monoclinic hafnium oxide, S_O–Nb_Hf pair, charge 0, spin 1/2, on the O site with 3 Hf at a mean 2.08 Å, about C1 symmetry, nucleus: O with 1 Nb at 2.11 Å and 3 Hf at 2.15 to 2.24 Å, 2.11 Å from the atom with the most spin, the lower in isotropic coupling's size of 2 such / r2SCAN on HSE06 geometries / quadrupole coupling eQVzz/h of ¹⁷O: 1.04 MHz / net spin on the atom (in its Voronoi cell): 0.022 electrons
alpha-Al2O3 [R-3c], Cl on O's site next to Zr on Al's site, charge 0, spin 1, about C1 symmetry, nucleus: O with 3 Al at 1.78 to 1.92 Å and 1 Zr at 2.11 Å, 2.11 Å from the atom with the most spin / DD-PBE0 on HSE06 geometries (remark: the ground state is unsure; the sign means little, as η is near 1) / quadrupole coupling eQVzz/h of ¹⁷O: 2.26 MHz
monoclinic zirconia, Li_Zr center, charge -2, spin 1/2, about C1 symmetry, nucleus: O with 3 Zr at 2.05 to 2.20 Å, 2.72 Å from the atom with the most spin / DD-PBE0 on HSE06 geometries (remark: this charge is never the stable one; the sign means little, as η is near 1) / quadrupole coupling eQVzz/h of ¹⁷O: -1.16 MHz
HfZrO4 [Pc], Al on Zr's site next to W on Hf's site, polar orthorhombic phase, Hf and Zr in alternate (001) planes, charge +2, spin 1/2, about C1 symmetry, nucleus: O with 1 Al at 1.93 Å, 1 Hf at 2.28 Å and 1 Zr at 2.53 Å, with the most spin / r2SCAN on HSE06 geometries / quadrupole coupling eQVzz/h of ¹⁷O: -11.2 MHz / net spin on the atom (in its Voronoi cell): 0.703 electrons